When a free-standing 0.56 nm thick (111) film of AlPt (P2$_1$3) (8-atomic-layer slab, asymmetrically terminated, top ending in Pt and truncated 0.87 Å above the next Al layer) is calculated with RPBE on rescaled r²SCAN geometries (remark: not checked against measurements), the excess energy over the bulk crystal (0 K) is 0.514 eV/atom and the excess energy per nominal surface area (0 K) is 1.56 J/m².
When the gas-phase dissociative ionization e⁻ + C2H5Cl → C2H5 + Cl⁺ + 2 e⁻ (parent molecule: chloroethane) is calculated with B2GP-PLYP-D3(BJ)//ωB97X-D3(BJ) (remark: this method's mean absolute error is over its lab check's limit), the thermochemical threshold energy at 0 K is 16.37 eV.